[r2SCAN meta-GGA] Co8Ru [I4/mmm]: elastic constant C44 = 150.8 GPa, largest on-site spin moment = 1.998 μ_B, Poisson's ratio (Hill) = 0.307, v_L (polycrystal) = 6.067 km/s, isotropic aggregate V_S = 3.203 km/s, Debye temperature from elastic wave velocities = 474.9 K
[r2SCAN meta-GGA] Hg5ZnS2Te4 [P3m1]: elastic constant C44 = 12.40 GPa, Poisson's ratio (Hill) = 0.357, v_L (polycrystal) = 2.972 km/s, isotropic aggregate V_S = 1.403 km/s, Debye temperature from elastic wave velocities = 149.5 K
[MACE-MPA-0 (machine-learned potential)] Zr3Ni3Ge2Si [P-62m]: elastic constant C44 = 123.5 GPa, Poisson's ratio (Hill) = 0.288, v_L (polycrystal) = 6.041 km/s, isotropic aggregate V_S = 3.296 km/s, Debye temperature from elastic wave velocities = 438.2 K
[SevenNet-0+D3(BJ) (machine-learned potential)] Ba2Ag2ZnO2Se2 [I4/mmm]: elastic constant C44 = 30.22 GPa, Poisson's ratio (Hill) = 0.310, v_L (polycrystal) = 3.823 km/s, isotropic aggregate V_S = 2.006 km/s, Debye temperature from elastic wave velocities = 246.7 K
[HSE06 hybrid DFT] Mo-Cr-Mn compound Mo2CrMn [Fm-3m]: elastic constant C44 = 130.7 GPa, Poisson's ratio (Hill) = 0.293, v_L (polycrystal) = 7.055 km/s, isotropic aggregate V_S = 3.817 km/s, Debye temperature from elastic wave velocities = 536.9 K
[PET-OMat-S (machine-learned potential)] Gd-Ag-In compound Gd2Ag2In [P4/mbm], constrained to the Gd2Ni2In lattice: elastic constant C44 = 59.26 GPa, Poisson's ratio (Hill) = 0.385, v_L (polycrystal) = 3.891 km/s, isotropic aggregate V_S = 1.681 km/s, Debye temperature from elastic wave velocities = 206.1 K
[PET-OMat-S (machine-learned potential)] Os-Pd compound OsPd8 [I4/mmm]: elastic constant C44 = 84.55 GPa, Poisson's ratio (Hill) = 0.342, v_L (polycrystal) = 4.488 km/s, isotropic aggregate V_S = 2.201 km/s, Debye temperature from elastic wave velocities = 297.5 K
[PET-OMat-S (machine-learned potential)] Hf-Cr-Al compound HfCrAl6 [P4/mmm]: elastic constant C44 = 85.53 GPa, Poisson's ratio (Hill) = 0.188, v_L (polycrystal) = 6.425 km/s, isotropic aggregate V_S = 3.983 km/s, Debye temperature from elastic wave velocities = 520.1 K
[r2SCAN meta-GGA] Cs2AgAuSe2 (cesium silver gold selenide) [P-6m2]: elastic constant C44 = 13.75 GPa, Poisson's ratio (Hill) = 0.303, v_L (polycrystal) = 2.897 km/s, isotropic aggregate V_S = 1.541 km/s, Debye temperature from elastic wave velocities = 160.9 K
[PET-MAD-S 1.6 (machine-learned potential)] Mg2PbF6 [P-31m]: elastic constant C44 = 49.16 GPa, Poisson's ratio (Hill) = 0.281, v_L (polycrystal) = 5.082 km/s, isotropic aggregate V_S = 2.802 km/s, Debye temperature from elastic wave velocities = 385.7 K
[PET-OMat-S (machine-learned potential)] ordered Mg0.25Cd0.5Hg0.25Se [P3m1]: elastic constant C44 = 13.79 GPa, Poisson's ratio (Hill) = 0.346, v_L (polycrystal) = 3.465 km/s, isotropic aggregate V_S = 1.683 km/s, Debye temperature from elastic wave velocities = 182.4 K
[MACE-MPA-0 (machine-learned potential)] MnHgSSe [P3m1] (remark: not the ground state): elastic constant C44 = 9.07 GPa, Poisson's ratio (Hill) = 0.389, v_L (polycrystal) = 3.175 km/s, isotropic aggregate V_S = 1.352 km/s, Debye temperature from elastic wave velocities = 152.2 K
[MACE-MPA-0 (machine-learned potential)] Hf2TaRu [P4/mmm]: elastic constant C44 = 53.75 GPa, Poisson's ratio (Hill) = 0.358, v_L (polycrystal) = 4.140 km/s, isotropic aggregate V_S = 1.945 km/s, Debye temperature from elastic wave velocities = 246.1 K
[MACE-MPA-0 (machine-learned potential)] Rb3RhO4 (rubidium rhodium oxide) [I4/mmm]: elastic constant C44 = 9.69 GPa, Poisson's ratio (Hill) = 0.285, v_L (polycrystal) = 3.538 km/s, isotropic aggregate V_S = 1.940 km/s, Debye temperature from elastic wave velocities = 234.9 K
[MEAM (force field)] Fe-Ni compound Fe7Ni2 [P-31m]: elastic constant C44 = 42.16 GPa, Poisson's ratio (Hill) = 0.367, v_L (polycrystal) = 5.484 km/s, isotropic aggregate V_S = 2.513 km/s, Debye temperature from elastic wave velocities = 371.7 K
[DFT-LDA] Hg3ZnSTe3 [R3m]: elastic constant C44 = 11.93 GPa, Poisson's ratio (Hill) = 0.361, v_L (polycrystal) = 3.088 km/s, isotropic aggregate V_S = 1.440 km/s, Debye temperature from elastic wave velocities = 155.9 K
[PET-OMat-S (machine-learned potential)] Hf2FeIn [P4/mmm]: elastic constant C44 = 33.30 GPa, Poisson's ratio (Hill) = 0.361, v_L (polycrystal) = 3.702 km/s, isotropic aggregate V_S = 1.727 km/s, Debye temperature from elastic wave velocities = 217.5 K
[SevenNet-l3i5 (machine-learned potential)] Ru2NiPdSi2 (ruthenium nickel palladium silicide) [P4/mmm]: elastic constant C44 = 36.34 GPa, Poisson's ratio (Hill) = 0.411, v_L (polycrystal) = 5.161 km/s, isotropic aggregate V_S = 2.010 km/s, Debye temperature from elastic wave velocities = 286.6 K
[MACE-MPA-0 (machine-learned potential)] Cr-W-Pt compound CrWPt6 [P-6m2]: elastic constant C44 = 67.20 GPa, Poisson's ratio (Hill) = 0.341, v_L (polycrystal) = 4.430 km/s, isotropic aggregate V_S = 2.179 km/s, Debye temperature from elastic wave velocities = 294.1 K
[SevenNet-l3i5 (machine-learned potential)] Sc3SnN2 (scandium tin nitride) [P63/mmc]: elastic constant C44 = 50.75 GPa, Poisson's ratio (Hill) = 0.308, v_L (polycrystal) = 6.441 km/s, isotropic aggregate V_S = 3.390 km/s, Debye temperature from elastic wave velocities = 451.7 K
[SevenNet-0 (machine-learned potential)] Sc3Co4Hg [R-3m]: elastic constant C44 = 24.62 GPa, Poisson's ratio (Hill) = 0.399, v_L (polycrystal) = 4.540 km/s, isotropic aggregate V_S = 1.865 km/s, Debye temperature from elastic wave velocities = 252.8 K
[rigid-ion Morse (force field)] Sr4Si3O10 [I4/mmm]: elastic constant C44 = 84.72 GPa, Poisson's ratio (Hill) = 0.328, v_L (polycrystal) = 7.131 km/s, isotropic aggregate V_S = 3.609 km/s, Debye temperature from elastic wave velocities = 536.7 K
[r2SCAN meta-GGA] V2C (vanadium carbide) [P-3m1], constrained to the Ta2C lattice: elastic constant C44 = 22.48 GPa
[PET-OMat-S (machine-learned potential)] V-Re-Al compound V2ReAl [P42/mmc]: elastic constant C44 = 79.74 GPa, Poisson's ratio (Hill) = 0.301, v_L (polycrystal) = 5.875 km/s, isotropic aggregate V_S = 3.137 km/s, Debye temperature from elastic wave velocities = 432.7 K
[SevenNet-l3i5+D3(BJ) (machine-learned potential)] Ca6SO2Br6 [P-31m], constrained to the Ca6SO2Cl6 lattice: elastic constant C44 = 25.01 GPa, Poisson's ratio (Hill) = 0.325
[PET-OMat-S (machine-learned potential)] Ni7Si (nickel silicide) [P-6m2]: elastic constant C44 = 49.77 GPa, Poisson's ratio (Hill) = 0.350, v_L (polycrystal) = 5.936 km/s, isotropic aggregate V_S = 2.848 km/s, Debye temperature from elastic wave velocities = 432.3 K
[SevenNet-l3i5 (machine-learned potential)] CdCu8 [I4/mmm]: elastic constant C44 = 51.63 GPa, Poisson's ratio (Hill) = 0.396, v_L (polycrystal) = 4.538 km/s, isotropic aggregate V_S = 1.885 km/s, Debye temperature from elastic wave velocities = 270.9 K
[HSE06 hybrid DFT] Ba2VInAl2S8 [P-42m], constrained to the Sr2VInAl2S8 lattice: elastic constant C44 = 12.82 GPa, largest on-site spin moment = 1.815 μ_B, Poisson's ratio (Hill) = 0.318, v_L (polycrystal) = 4.479 km/s, isotropic aggregate V_S = 2.313 km/s, Debye temperature from elastic wave velocities = 263.9 K
[PET-MAD-S 1.6 (machine-learned potential)] Y-Hf-Ir compound Y2HfIr3 [P4/mmm]: elastic constant C44 = 50.89 GPa, Poisson's ratio (Hill) = 0.362, v_L (polycrystal) = 3.925 km/s, isotropic aggregate V_S = 1.827 km/s, Debye temperature from elastic wave velocities = 228.8 K
[HSE06 hybrid DFT] Ti-Cu-Fe-Al compound TiCuFeAl [F-43m]: elastic constant C44 = 123.5 GPa, Poisson's ratio (Hill) = 0.328, v_L (polycrystal) = 6.373 km/s, isotropic aggregate V_S = 3.223 km/s, Debye temperature from elastic wave velocities = 460.8 K
[PET-OMat-S (machine-learned potential)] NiTeO [P4/nmm] (remark: doubtful: it relaxed to a cell whose proportions differ from the given one's by over 8%): elastic constant C44 = 9.99 GPa, Poisson's ratio (Hill) = 0.306
[PET-OMat-S (machine-learned potential)] Rh2ZnCoBi8 [I4/mmm]: elastic constant C44 = 13.16 GPa, Poisson's ratio (Hill) = 0.367, v_L (polycrystal) = 2.948 km/s, isotropic aggregate V_S = 1.353 km/s, Debye temperature from elastic wave velocities = 153.1 K